First-principles data

[DFT (PBEsol)] IrRu6Sc4Ti4W in Fm-3m, no. 225: magnetic moment per atom = 0.0 μB per atom
[DFT (r2SCAN)] LiMg3Mn3Ti7N14 in P1: magnetic moment per atom = 0.0 μB per atom
[r²SCAN+rVV10] Br2Gd3KO4 in P4/mmm, no. 123 (remark: the magnetic order is undecided): magnetic moment per atom = 0.7 μB per atom
[r²SCAN+U] O32SiTiW7Y7 in P1, no. 1 (remark: the magnetic order is undecided): magnetic moment per atom = 0.1 μB per atom
[DFT (r2SCAN)] Li4OSr in P4/nmm, no. 129: magnetic moment per atom = 0.0 μB per atom
[hybrid DFT (HSE06)] AlBaO6SrTa in F-43m, no. 216: magnetic moment per atom = 0.0 μB per atom
[DFT (r2SCAN)] BaBi3 in Pm-3m, no. 221: magnetic moment per atom = 0.0 μB per atom
[DFT (r2SCAN)] Nb8O16RbSr3 in P2_1/m, no. 11: magnetic moment per atom = 0.0 μB per atom